First-principles data

Task: estimate the PBEsol result for Si substituting for Ga in Ag2GaAlO4 (P-3m1) (1 in 4).
Answer: length of lattice vector a 2.907 angstrom, unit-cell edge length c 12.43 angstrom, ⟨d⟩ from the doped site to its 6 NNs 1.829 angstrom and relative change in volume per atom -0.629 %

Task: estimate the PBEsol result for Pd2Au3 (C2/m).
Answer: length of lattice vector a 9.379 angstrom, length of lattice vector b 2.863 angstrom, unit-cell edge length c 6.945 angstrom, ρ 16.51 g/cm³, mean nearest-neighbor separation 2.799 angstrom and angle between the a and c axes of the conventional cell 119.9 degrees